DFT results

## tetragonal SrTiO<sub>3</sub>(001), SrO-ended, hydroxylated and restructured, bearing OH bridged between two Sr as well as lattice OH, with 6.6 OH nm⁻² replaced by Br, surface unit cell of 1.21 nm²
HSE06//r2SCAN+rVV10 results
remark: a rebuilt layer, which a real surface needn't reach
highest occupied state of the slab's upper half relative to the vacuum level: -7.38 eV
LUMO level of the upper half of the slab relative to vacuum: -4.58 eV

## GaN(0001) with 75% of the surface Ga atoms terminated by NH<sub>2</sub> and 25% by NH<sub>3</sub>, after adsorption of 1.0 HF/nm², surface unit cell of 1.05 nm²
HSE06//r2SCAN+rVV10 results
remark: the polar slab has an unscreened field
highest occupied state of the slab's upper half relative to the vacuum level: -5.71 eV
LUMO level of the upper half of the slab relative to vacuum: -1.48 eV

## Si(111) slab with Br surface coverage of 7.8 atoms per square nanometre, built from the bare (2×2) surface with adatoms and rest atoms, surface unit cell of 1.53 nm²
r2SCAN+rVV10 results
remark: a rebuilt layer, which a real surface needn't reach; this method missed its lab check on level shifts
highest occupied state of the slab's upper half relative to the vacuum level: -5.70 eV
LUMO level of the upper half of the slab relative to vacuum: -4.49 eV

## AlN(0001) with 75% of the surface Al atoms terminated by NH<sub>2</sub> and 25% by NH<sub>3</sub>, after adsorption of 4.0 HCl/nm², surface unit cell of 1.00 nm²
HSE06//r2SCAN+rVV10 results
remark: the polar slab has an unscreened field
highest occupied state of the slab's upper half relative to the vacuum level: -6.19 eV

## bixbyite-type Y<sub>2</sub>O<sub>3</sub>(111) prehydroxylated with 3.1 OH/nm² in bridge sites, after uptake of 3.1 HCl/nm², surface unit cell of 1.94 nm²
HSE06//r2SCAN+rVV10 results
remark: a rebuilt layer, which a real surface needn't reach
highest occupied state of the slab's upper half relative to the vacuum level: -6.80 eV
LUMO level of the upper half of the slab relative to vacuum: -1.57 eV

## anatase TiO<sub>2</sub>(101) fluorinated to 5.2 terminal and 5.2 bridging F per nm², following replacement of 5.2 O per nm² with 2 F apiece, surface unit cell of 1.16 nm²
HSE06//r2SCAN+rVV10 results
remark: a rebuilt layer, which a real surface needn't reach
highest occupied state of the slab's upper half relative to the vacuum level: -10.39 eV
LUMO level of the upper half of the slab relative to vacuum: -6.40 eV